Simulation summary

At the r2SCAN level, orthorhombic B2 Ir2 Ni1 Y1 (Cmmm) shows a C11 of 487 GPa, a C12 of 118 GPa, a C13 of 166 GPa, a C22 of 409 GPa, a C23 of 161 GPa and a C33 of 360 GPa.

According to r2SCAN, hexagonal Ge1 Mg2 Si1 Sr2 (P-6m2) has an average net Bader charge per Sr atom of 1.35 e, an average net Bader charge per Mg atom of 1.38 e, an average net Bader charge per Ge atom of -2.72 e and an average net Bader charge per Si atom of -2.75 e.

According to r2SCAN+rVV10, orthorhombic Cs2 Os1 P2 (Ibam) has a Cs 5p electron count per atom (filled states) of 5.9, a centre of gravity of the occupied Cs 5p states with respect to the Fermi energy of -10.44 eV, an Os 5d electron count per atom (filled states) of 7.1, a centre of gravity of the occupied Os 5d states with respect to the Fermi energy of -3.80 eV, a P 3p electron count per atom (filled states) of 3.9 and a centre of gravity of the occupied P 3p states with respect to the Fermi energy of -3.60 eV.

At the r2SCAN level, trigonal Mg1 Zr1 (P-3m1) shows a first-neighbor distance r(Zr–Zr) of 3.10 Å and a first-neighbor distance r(Mg–Mg) of 3.20 Å.

According to r2SCAN, triclinic Pd4 Sb1 (P-1) has a ρ × λ (worst axis) of 16.4 ×10⁻¹⁶ Ω m².

According to r2SCAN, cubic B1 Ir6 Zr2 (Fm-3m) has a Zr 4d electron count per atom (filled states) of 2.9, a centre of gravity of the occupied Zr 4d states with respect to the Fermi energy of -3.62 eV, an Ir 5d electron count per atom (filled states) of 7.9, a centre of gravity of the occupied Ir 5d states with respect to the Fermi energy of -3.61 eV, a B 2p electron count per atom (filled states) of 2.6 and a centre of gravity of the occupied B 2p states with respect to the Fermi energy of -5.98 eV.

According to r2SCAN, CaCu3Zn2 (P6/mmm) has a magnitude of the Cu quadrupole coupling constant of 20.6 MHz, a highest ν_NQR(Cu) of 10.7 MHz, an EFG tensor eigenvalue V_zz for Zn of -4.32 ×10²¹ V/m², an EFG asymmetry (Zn) of 0.00, a magnitude of the Zn quadrupole coupling constant of 12.7 MHz and a highest ν_NQR(Zn) of 3.82 MHz.

According to r2SCAN+rVV10, SrNbP (P4/nmm) (remark: metallic, and in good metals electrons carry most of the heat) has a K/G of 2.04, a speed of longitudinal sound waves of 4.14 km/s, a speed of sound (transverse waves) of 2.25 km/s, an average sound velocity of 2.51 km/s, a T_Debye of 252 K and a minimum lattice thermal conductivity κ_min of 0.55 W m⁻¹ K⁻¹.